compound, symmetry, case, functional, remark, result
BaSrHgGe, F-43m, "temperature: 300, mass of: Hg, mass: 65.4", "Boltzmann equation in r2SCAN, with Hg's mass set to 65.4", -, "mean lattice thermal conductivity at 300 K by the Boltzmann equation in r2SCAN, with one element's mass changed 0.87 W/(m K); lattice thermal conductivity in its best direction at 300 K by the Boltzmann equation in r2SCAN, with one element's mass changed 0.87 W/(m K); lattice thermal conductivity in its worst direction at 300 K by the Boltzmann equation in r2SCAN, with one element's mass changed 0.87 W/(m K); ratio of the best direction's lattice thermal conductivity to the worst's at 300 K by the Boltzmann equation in r2SCAN, with one element's mass changed 1.00; mean lattice thermal conductivity with one isotope of each element at 300 K by the Boltzmann equation in r2SCAN, with one element's mass changed 0.87 W/(m K); mean width of the phonons, as a share of their frequency, at 300 K by the Boltzmann equation in r2SCAN, with one element's mass changed 4.32 %"
boron oxide-II, -, "temperature: 300, mass of: B, mass: 27.0", "Boltzmann equation in r2SCAN, with B's mass set to 27", -, "mean lattice thermal conductivity at 300 K by the Boltzmann equation in r2SCAN, with one element's mass changed 80.42 W/(m K); lattice thermal conductivity in its best direction at 300 K by the Boltzmann equation in r2SCAN, with one element's mass changed 88.76 W/(m K); lattice thermal conductivity in its worst direction at 300 K by the Boltzmann equation in r2SCAN, with one element's mass changed 72.18 W/(m K); ratio of the best direction's lattice thermal conductivity to the worst's at 300 K by the Boltzmann equation in r2SCAN, with one element's mass changed 1.23; mean lattice thermal conductivity with one isotope of each element at 300 K by the Boltzmann equation in r2SCAN, with one element's mass changed 84.28 W/(m K); mean width of the phonons, as a share of their frequency, at 300 K by the Boltzmann equation in r2SCAN, with one element's mass changed 0.62 %"
GaAl3O6, R3, "temperature: 300, grain: 20, mass of: Ga, mass: 27.0", "Boltzmann equation in r2SCAN, with Ga's mass set to 27", -, "mean lattice thermal conductivity at 300 K by the Boltzmann equation in r2SCAN, with one element's mass changed 26.56 W/(m K); lattice thermal conductivity in its best direction at 300 K by the Boltzmann equation in r2SCAN, with one element's mass changed 27.36 W/(m K); lattice thermal conductivity in its worst direction at 300 K by the Boltzmann equation in r2SCAN, with one element's mass changed 26.16 W/(m K); ratio of the best direction's lattice thermal conductivity to the worst's at 300 K by the Boltzmann equation in r2SCAN, with one element's mass changed 1.05; mean lattice thermal conductivity with one isotope of each element at 300 K by the Boltzmann equation in r2SCAN, with one element's mass changed 26.64 W/(m K); mean width of the phonons, as a share of their frequency, at 300 K by the Boltzmann equation in r2SCAN, with one element's mass changed 0.89 %"
LiMoO2, P-1, "temperature: 300, mass of: Li, mass: 23.0", "Boltzmann equation in r2SCAN, with Li's mass set to 23", -, "mean lattice thermal conductivity at 300 K by the Boltzmann equation in r2SCAN, with one element's mass changed 3.45 W/(m K); mean lattice thermal conductivity with one isotope of each element at 300 K by the Boltzmann equation in r2SCAN, with one element's mass changed 3.59 W/(m K); mean width of the phonons, as a share of their frequency, at 300 K by the Boltzmann equation in r2SCAN, with one element's mass changed 3.75 %; share of the lattice thermal conductivity that is tunnelling between modes at 300 K by the Boltzmann equation in r2SCAN, with one element's mass changed 14.51 %; share of the heat-carrying phonons' scattering that is by four-phonon collisions at 300 K by the Boltzmann equation in r2SCAN, with one element's mass changed 34.7 %; free path beyond which half of the heat is carried at 300 K by the Boltzmann equation in r2SCAN, with one element's mass changed 7.1 nm"
delafossite CuAlO2, R-3m, "temperature: 300, mass of: Cu, mass: 27.0", "Boltzmann equation in r2SCAN, with Cu's mass set to 27", -, "mean lattice thermal conductivity at 300 K by the Boltzmann equation in r2SCAN, with one element's mass changed 67.26 W/(m K); lattice thermal conductivity in its best direction at 300 K by the Boltzmann equation in r2SCAN, with one element's mass changed 83.93 W/(m K); lattice thermal conductivity in its worst direction at 300 K by the Boltzmann equation in r2SCAN, with one element's mass changed 58.93 W/(m K); ratio of the best direction's lattice thermal conductivity to the worst's at 300 K by the Boltzmann equation in r2SCAN, with one element's mass changed 1.42; mean lattice thermal conductivity with one isotope of each element at 300 K by the Boltzmann equation in r2SCAN, with one element's mass changed 67.80 W/(m K); mean width of the phonons, as a share of their frequency, at 300 K by the Boltzmann equation in r2SCAN, with one element's mass changed 1.25 %"
CaTa2O4, Pbcm, "temperature: 300, mass of: Ta, mass: 92.9", "Boltzmann equation in r2SCAN, with Ta's mass set to 92.9", -, "mean lattice thermal conductivity at 300 K by the Boltzmann equation in r2SCAN, with one element's mass changed 27.39 W/(m K); lattice thermal conductivity in its best direction at 300 K by the Boltzmann equation in r2SCAN, with one element's mass changed 37.19 W/(m K); lattice thermal conductivity in its worst direction at 300 K by the Boltzmann equation in r2SCAN, with one element's mass changed 11.58 W/(m K); ratio of the best direction's lattice thermal conductivity to the worst's at 300 K by the Boltzmann equation in r2SCAN, with one element's mass changed 3.21; mean lattice thermal conductivity with one isotope of each element at 300 K by the Boltzmann equation in r2SCAN, with one element's mass changed 27.99 W/(m K); mean width of the phonons, as a share of their frequency, at 300 K by the Boltzmann equation in r2SCAN, with one element's mass changed 0.52 %"
2H-LiTaSe2, -, "temperature: 300, mass of: Li, mass: 1.0", "Boltzmann equation in r2SCAN+rVV10, with Li's mass set to 1", -, "mean lattice thermal conductivity at 300 K by the Boltzmann equation in r2SCAN, with one element's mass changed 12.84 W/(m K); lattice thermal conductivity in its best direction at 300 K by the Boltzmann equation in r2SCAN, with one element's mass changed 16.69 W/(m K); lattice thermal conductivity in its worst direction at 300 K by the Boltzmann equation in r2SCAN, with one element's mass changed 5.13 W/(m K); ratio of the best direction's lattice thermal conductivity to the worst's at 300 K by the Boltzmann equation in r2SCAN, with one element's mass changed 3.26; mean lattice thermal conductivity with one isotope of each element at 300 K by the Boltzmann equation in r2SCAN, with one element's mass changed 13.85 W/(m K); mean width of the phonons, as a share of their frequency, at 300 K by the Boltzmann equation in r2SCAN, with one element's mass changed 1.88 %"
Ra3AlN3, P63/m, "temperature: 300, mass of: Al, mass: 69.7", "Boltzmann equation in r2SCAN, with Al's mass set to 69.7", without scattering by electrons, "mean lattice thermal conductivity at 300 K by the Boltzmann equation in r2SCAN, with one element's mass changed 2.14 W/(m K); lattice thermal conductivity in its best direction at 300 K by the Boltzmann equation in r2SCAN, with one element's mass changed 3.37 W/(m K); lattice thermal conductivity in its worst direction at 300 K by the Boltzmann equation in r2SCAN, with one element's mass changed 1.52 W/(m K); ratio of the best direction's lattice thermal conductivity to the worst's at 300 K by the Boltzmann equation in r2SCAN, with one element's mass changed 2.22; mean lattice thermal conductivity with one isotope of each element at 300 K by the Boltzmann equation in r2SCAN, with one element's mass changed 2.14 W/(m K); lattice thermal conductivity along a at 300 K by the Boltzmann equation in r2SCAN, with one element's mass changed 1.52 W/(m K)"
Cu2BeGeS4, I-4, "temperature: 300, mass of: Be, mass: 65.4", "Boltzmann equation in r2SCAN, with Be's mass set to 65.4", -, "mean lattice thermal conductivity at 300 K by the Boltzmann equation in r2SCAN, with one element's mass changed 9.99 W/(m K); lattice thermal conductivity in its best direction at 300 K by the Boltzmann equation in r2SCAN, with one element's mass changed 10.25 W/(m K); lattice thermal conductivity in its worst direction at 300 K by the Boltzmann equation in r2SCAN, with one element's mass changed 9.86 W/(m K); ratio of the best direction's lattice thermal conductivity to the worst's at 300 K by the Boltzmann equation in r2SCAN, with one element's mass changed 1.04; mean lattice thermal conductivity with one isotope of each element at 300 K by the Boltzmann equation in r2SCAN, with one element's mass changed 10.07 W/(m K); mean width of the phonons, as a share of their frequency, at 300 K by the Boltzmann equation in r2SCAN, with one element's mass changed 2.66 %"
CsTlBa2V2O8, P21, "temperature: 300, mass of: Tl, mass: 132.9", "Boltzmann equation in r2SCAN, with Tl's mass set to 132.9", -, "mean lattice thermal conductivity at 300 K by the Boltzmann equation in r2SCAN, with one element's mass changed 0.56 W/(m K); lattice thermal conductivity in its best direction at 300 K by the Boltzmann equation in r2SCAN, with one element's mass changed 0.62 W/(m K); lattice thermal conductivity in its worst direction at 300 K by the Boltzmann equation in r2SCAN, with one element's mass changed 0.52 W/(m K); ratio of the best direction's lattice thermal conductivity to the worst's at 300 K by the Boltzmann equation in r2SCAN, with one element's mass changed 1.18; mean lattice thermal conductivity with one isotope of each element at 300 K by the Boltzmann equation in r2SCAN, with one element's mass changed 0.56 W/(m K); mean width of the phonons, as a share of their frequency, at 300 K by the Boltzmann equation in r2SCAN, with one element's mass changed 7.30 %"
MgZnSi2N4, P21, "temperature: 300, grain: 20, mass of: Zn, mass: 24.3", "Boltzmann equation in r2SCAN, with Zn's mass set to 24.3", -, "mean lattice thermal conductivity at 300 K by the Boltzmann equation in r2SCAN, with one element's mass changed 62.27 W/(m K); lattice thermal conductivity in its best direction at 300 K by the Boltzmann equation in r2SCAN, with one element's mass changed 64.83 W/(m K); lattice thermal conductivity in its worst direction at 300 K by the Boltzmann equation in r2SCAN, with one element's mass changed 59.41 W/(m K); ratio of the best direction's lattice thermal conductivity to the worst's at 300 K by the Boltzmann equation in r2SCAN, with one element's mass changed 1.09; mean lattice thermal conductivity with one isotope of each element at 300 K by the Boltzmann equation in r2SCAN, with one element's mass changed 64.31 W/(m K); mean width of the phonons, as a share of their frequency, at 300 K by the Boltzmann equation in r2SCAN, with one element's mass changed 0.46 %"
BaMg2Bi2, P-3m1, "temperature: 300, mass of: Mg, mass: 65.0", "Boltzmann equation in r2SCAN, with Mg's mass set to 65", -, "mean lattice thermal conductivity at 300 K by the Boltzmann equation in r2SCAN, with one element's mass changed 3.44 W/(m K); lattice thermal conductivity in its best direction at 300 K by the Boltzmann equation in r2SCAN, with one element's mass changed 3.55 W/(m K); lattice thermal conductivity in its worst direction at 300 K by the Boltzmann equation in r2SCAN, with one element's mass changed 3.22 W/(m K); ratio of the best direction's lattice thermal conductivity to the worst's at 300 K by the Boltzmann equation in r2SCAN, with one element's mass changed 1.10; mean lattice thermal conductivity with one isotope of each element at 300 K by the Boltzmann equation in r2SCAN, with one element's mass changed 3.47 W/(m K); mean width of the phonons, as a share of their frequency, at 300 K by the Boltzmann equation in r2SCAN, with one element's mass changed 1.10 %"
h-magnesium oxide, -, "temperature: 300, mass of: O, mass: 24.3", "Boltzmann equation in r2SCAN, with O's mass set to 24.3", -, "mean lattice thermal conductivity at 300 K by the Boltzmann equation in r2SCAN, with one element's mass changed 91.47 W/(m K); lattice thermal conductivity in its best direction at 300 K by the Boltzmann equation in r2SCAN, with one element's mass changed 146.09 W/(m K); lattice thermal conductivity in its worst direction at 300 K by the Boltzmann equation in r2SCAN, with one element's mass changed 64.16 W/(m K); ratio of the best direction's lattice thermal conductivity to the worst's at 300 K by the Boltzmann equation in r2SCAN, with one element's mass changed 2.28; mean lattice thermal conductivity with one isotope of each element at 300 K by the Boltzmann equation in r2SCAN, with one element's mass changed 99.34 W/(m K); mean width of the phonons, as a share of their frequency, at 300 K by the Boltzmann equation in r2SCAN, with one element's mass changed 0.58 %"
ordered BeTe0.75Se0.25, P-43m, "temperature: 300, mass of: Se, mass: 127.6", "Boltzmann equation in r2SCAN, with Se's mass set to 127.6", -, "mean lattice thermal conductivity at 300 K by the Boltzmann equation in r2SCAN, with one element's mass changed 49.06 W/(m K); lattice thermal conductivity in its best direction at 300 K by the Boltzmann equation in r2SCAN, with one element's mass changed 49.06 W/(m K); lattice thermal conductivity in its worst direction at 300 K by the Boltzmann equation in r2SCAN, with one element's mass changed 49.06 W/(m K); ratio of the best direction's lattice thermal conductivity to the worst's at 300 K by the Boltzmann equation in r2SCAN, with one element's mass changed 1.00; mean lattice thermal conductivity with one isotope of each element at 300 K by the Boltzmann equation in r2SCAN, with one element's mass changed 69.59 W/(m K); mean width of the phonons, as a share of their frequency, at 300 K by the Boltzmann equation in r2SCAN, with one element's mass changed 0.37 %"
RhTaO4, I41md, "temperature: 300, mass of: Rh, mass: 27.0", "Boltzmann equation in r2SCAN, with Rh's mass set to 27", -, "mean lattice thermal conductivity at 300 K by the Boltzmann equation in r2SCAN, with one element's mass changed 14.93 W/(m K); lattice thermal conductivity in its best direction at 300 K by the Boltzmann equation in r2SCAN, with one element's mass changed 15.01 W/(m K); lattice thermal conductivity in its worst direction at 300 K by the Boltzmann equation in r2SCAN, with one element's mass changed 14.89 W/(m K); ratio of the best direction's lattice thermal conductivity to the worst's at 300 K by the Boltzmann equation in r2SCAN, with one element's mass changed 1.01; mean lattice thermal conductivity with one isotope of each element at 300 K by the Boltzmann equation in r2SCAN, with one element's mass changed 14.94 W/(m K); mean width of the phonons, as a share of their frequency, at 300 K by the Boltzmann equation in r2SCAN, with one element's mass changed 1.08 %"
BeGeN2, P-4m2, "temperature: 300, mass of: Ge, mass: 50.4", "Boltzmann equation in r2SCAN, with Ge's mass set to 50.4", -, "mean lattice thermal conductivity at 300 K by the Boltzmann equation in r2SCAN, with one element's mass changed 140.59 W/(m K); lattice thermal conductivity in its best direction at 300 K by the Boltzmann equation in r2SCAN, with one element's mass changed 167.18 W/(m K); lattice thermal conductivity in its worst direction at 300 K by the Boltzmann equation in r2SCAN, with one element's mass changed 87.42 W/(m K); ratio of the best direction's lattice thermal conductivity to the worst's at 300 K by the Boltzmann equation in r2SCAN, with one element's mass changed 1.91; mean lattice thermal conductivity with one isotope of each element at 300 K by the Boltzmann equation in r2SCAN, with one element's mass changed 180.55 W/(m K); mean width of the phonons, as a share of their frequency, at 300 K by the Boltzmann equation in r2SCAN, with one element's mass changed 0.20 %"
W2SiS6, P-3m1, "temperature: 300, mass of: W, mass: 96.0", "Boltzmann equation in r2SCAN+rVV10, with W's mass set to 96", -, "mean lattice thermal conductivity at 300 K by the Boltzmann equation in r2SCAN, with one element's mass changed 63.00 W/(m K); lattice thermal conductivity in its best direction at 300 K by the Boltzmann equation in r2SCAN, with one element's mass changed 93.81 W/(m K); lattice thermal conductivity in its worst direction at 300 K by the Boltzmann equation in r2SCAN, with one element's mass changed 1.40 W/(m K); ratio of the best direction's lattice thermal conductivity to the worst's at 300 K by the Boltzmann equation in r2SCAN, with one element's mass changed 67.16; mean lattice thermal conductivity with one isotope of each element at 300 K by the Boltzmann equation in r2SCAN, with one element's mass changed 65.56 W/(m K); mean width of the phonons, as a share of their frequency, at 300 K by the Boltzmann equation in r2SCAN, with one element's mass changed 0.40 %"
PbPt2S3, P41212, "temperature: 300, mass of: Pb, mass: 137.3", "Boltzmann equation in r2SCAN, with Pb's mass set to 137.3", -, "mean lattice thermal conductivity at 300 K by the Boltzmann equation in r2SCAN, with one element's mass changed 2.67 W/(m K); lattice thermal conductivity in its best direction at 300 K by the Boltzmann equation in r2SCAN, with one element's mass changed 3.07 W/(m K); lattice thermal conductivity in its worst direction at 300 K by the Boltzmann equation in r2SCAN, with one element's mass changed 1.88 W/(m K); ratio of the best direction's lattice thermal conductivity to the worst's at 300 K by the Boltzmann equation in r2SCAN, with one element's mass changed 1.63; mean lattice thermal conductivity with one isotope of each element at 300 K by the Boltzmann equation in r2SCAN, with one element's mass changed 2.74 W/(m K); mean width of the phonons, as a share of their frequency, at 300 K by the Boltzmann equation in r2SCAN, with one element's mass changed 1.05 %"
GaAlP2, I-42d, "temperature: 300, grain: 20, mass of: Al, mass: 69.7", "Boltzmann equation in r2SCAN, with Al's mass set to 69.7", -, "mean lattice thermal conductivity at 300 K by the Boltzmann equation in r2SCAN, with one element's mass changed 103.96 W/(m K); lattice thermal conductivity in its best direction at 300 K by the Boltzmann equation in r2SCAN, with one element's mass changed 105.76 W/(m K); lattice thermal conductivity in its worst direction at 300 K by the Boltzmann equation in r2SCAN, with one element's mass changed 100.38 W/(m K); ratio of the best direction's lattice thermal conductivity to the worst's at 300 K by the Boltzmann equation in r2SCAN, with one element's mass changed 1.05; mean lattice thermal conductivity with one isotope of each element at 300 K by the Boltzmann equation in r2SCAN, with one element's mass changed 109.36 W/(m K); mean width of the phonons, as a share of their frequency, at 300 K by the Boltzmann equation in r2SCAN, with one element's mass changed 0.60 %"
MgHgZn2Se4, I-42m, "temperature: 300, mass of: Hg, mass: 65.4", "Boltzmann equation in r2SCAN+rVV10, with Hg's mass set to 65.4", -, "mean lattice thermal conductivity at 300 K by the Boltzmann equation in r2SCAN, with one element's mass changed 3.83 W/(m K); lattice thermal conductivity in its best direction at 300 K by the Boltzmann equation in r2SCAN, with one element's mass changed 4.15 W/(m K); lattice thermal conductivity in its worst direction at 300 K by the Boltzmann equation in r2SCAN, with one element's mass changed 3.19 W/(m K); ratio of the best direction's lattice thermal conductivity to the worst's at 300 K by the Boltzmann equation in r2SCAN, with one element's mass changed 1.30; mean lattice thermal conductivity with one isotope of each element at 300 K by the Boltzmann equation in r2SCAN, with one element's mass changed 3.90 W/(m K); mean width of the phonons, as a share of their frequency, at 300 K by the Boltzmann equation in r2SCAN, with one element's mass changed 1.86 %"
PdSnS, P213, "temperature: 300, mass of: S, mass: 55.0", "Boltzmann equation in r2SCAN+rVV10, with S's mass set to 55", -, "mean lattice thermal conductivity at 300 K by the Boltzmann equation in r2SCAN, with one element's mass changed 10.70 W/(m K); lattice thermal conductivity in its best direction at 300 K by the Boltzmann equation in r2SCAN, with one element's mass changed 10.70 W/(m K); lattice thermal conductivity in its worst direction at 300 K by the Boltzmann equation in r2SCAN, with one element's mass changed 10.70 W/(m K); ratio of the best direction's lattice thermal conductivity to the worst's at 300 K by the Boltzmann equation in r2SCAN, with one element's mass changed 1.00; mean lattice thermal conductivity with one isotope of each element at 300 K by the Boltzmann equation in r2SCAN, with one element's mass changed 11.04 W/(m K); mean width of the phonons, as a share of their frequency, at 300 K by the Boltzmann equation in r2SCAN, with one element's mass changed 0.50 %"
SrLu3AlSiO9, P21/c, "temperature: 300, mass of: Sr, mass: 152.0", "Boltzmann equation in r2SCAN, with Sr's mass set to 152", -, "mean lattice thermal conductivity at 300 K by the Boltzmann equation in r2SCAN, with one element's mass changed 1.89 W/(m K); lattice thermal conductivity in its best direction at 300 K by the Boltzmann equation in r2SCAN, with one element's mass changed 2.02 W/(m K); lattice thermal conductivity in its worst direction at 300 K by the Boltzmann equation in r2SCAN, with one element's mass changed 1.71 W/(m K); ratio of the best direction's lattice thermal conductivity to the worst's at 300 K by the Boltzmann equation in r2SCAN, with one element's mass changed 1.18; mean lattice thermal conductivity with one isotope of each element at 300 K by the Boltzmann equation in r2SCAN, with one element's mass changed 1.90 W/(m K); mean width of the phonons, as a share of their frequency, at 300 K by the Boltzmann equation in r2SCAN, with one element's mass changed 2.80 %"
Zn3CoS4, I-42m, "temperature: 300, mass of: S, mass: 40.0", "Boltzmann equation in r2SCAN, with S's mass set to 40", without scattering by spins, "mean lattice thermal conductivity at 300 K by the Boltzmann equation in r2SCAN, with one element's mass changed 35.84 W/(m K); lattice thermal conductivity in its best direction at 300 K by the Boltzmann equation in r2SCAN, with one element's mass changed 36.13 W/(m K); lattice thermal conductivity in its worst direction at 300 K by the Boltzmann equation in r2SCAN, with one element's mass changed 35.26 W/(m K); ratio of the best direction's lattice thermal conductivity to the worst's at 300 K by the Boltzmann equation in r2SCAN, with one element's mass changed 1.02; mean lattice thermal conductivity with one isotope of each element at 300 K by the Boltzmann equation in r2SCAN, with one element's mass changed 38.04 W/(m K); lattice thermal conductivity along a at 300 K by the Boltzmann equation in r2SCAN, with one element's mass changed 36.13 W/(m K)"
BeAlB, F-43m, "temperature: 300, grain: 20, mass of: Al, mass: 120.0", "Boltzmann equation in r2SCAN+rVV10, with Al's mass set to 120", without scattering by electrons, "mean lattice thermal conductivity at 300 K by the Boltzmann equation in r2SCAN, with one element's mass changed 27.57 W/(m K); lattice thermal conductivity in its best direction at 300 K by the Boltzmann equation in r2SCAN, with one element's mass changed 27.57 W/(m K); lattice thermal conductivity in its worst direction at 300 K by the Boltzmann equation in r2SCAN, with one element's mass changed 27.57 W/(m K); ratio of the best direction's lattice thermal conductivity to the worst's at 300 K by the Boltzmann equation in r2SCAN, with one element's mass changed 1.00; mean lattice thermal conductivity with one isotope of each element at 300 K by the Boltzmann equation in r2SCAN, with one element's mass changed 27.64 W/(m K); lattice thermal conductivity along a at 300 K by the Boltzmann equation in r2SCAN, with one element's mass changed 27.57 W/(m K)"